Compound, Case, Functional, Remark, Energy to remove a neutral Cl atom to infinity without relaxation [eV]
"slab of Si(100)-(2×1) with the dimer atoms capped by one OH each along one side of the row and one H each along the other, and 2.5 OH per nm² subsequently exchanged for Cl", "recoil ejection of Cl from the surface, T = 0 K, cell area A = 1.18 nm², outward recoil ⊥ surface, Cl bound to 1 surface Si, height −0.16 Å relative to the topmost atom", HSE06 on r2SCAN geometries, the same calculation in r2SCAN missed its lab check on differences between elements' cohesive energies, 4.12